{"compound": "near-interfacial O_i defect in an a-HfO2/a-In3GaZn2O8 stack", "system": "d = 5.9 Å from interface 1 into a-HfO2, first shell: 2 Hf / 1 O (charge +2), 3 Hf (charge -2)", "method": "HISS", "remark": "one site in one model; shallow levels aren't counted; includes a wider rearrangement of the stack; the defect moves or rebonds away from this site", "stable charge with the Fermi level at the VBM of amorphous In3GaZn2O8 [e]": 2, "stable charge with the Fermi level at the CBM of amorphous In3GaZn2O8 [e]": -2}
{"compound": "oxygen vacancy (V_O) close to the interface between amorphous Al2O3 and amorphous In3GaZn2O8", "system": "at a depth of 1.4 Å in amorphous Al2O3 from interface 2, 3-fold coordinated by Al", "method": "TASK", "remark": "one site in one model; shallow levels aren't counted; a nearby site is lower; a lower state of another sort isn't counted; includes a wider rearrangement of the stack; a lower structure may be missing", "stable charge with the Fermi level at the VBM of amorphous In3GaZn2O8 [e]": 2, "stable charge with the Fermi level at the CBM of amorphous In3GaZn2O8 [e]": 0.00}